{"formula": "In2Al2PSb3", "sg": "P-4m2", "xc": "DD-r2SCANH", "theoretical widest band gap in the vicinity of the Fermi level [eV]": 1.033, "theoretical highest occupied to lowest unoccupied eigenvalue gap [eV]": 1.033}
{"formula": "monoclinic Ga1 In3 S2 Se2", "sg": "No. 6", "case": "neutral Ga(In) (next to 1 In, 1 S and 2 Se), 32-atom supercell", "xc": "HSE06+D3(BJ)", "theoretical widest band gap in the vicinity of the Fermi level [eV]": 1.427, "theoretical highest occupied to lowest unoccupied eigenvalue gap [eV]": 1.427}
{"formula": "CsZnAs", "sg": "P63/mmc", "xc": "GGA-PBEsol", "theoretical widest band gap in the vicinity of the Fermi level [eV]": 0.359, "theoretical highest occupied to lowest unoccupied eigenvalue gap [eV]": 0.359}
{"formula": "glaserite-type K3NaMo2O8", "sg": "No. 164", "case": "neutral F(i), 42-atom supercell", "xc": "r2SCANh", "theoretical widest band gap in the vicinity of the Fermi level [eV]": 2.767, "theoretical highest occupied to lowest unoccupied eigenvalue gap [eV]": 2.767, "total spin moment ms of the cell [μB]": 1, "largest on-site spin moment [μB]": 0.717}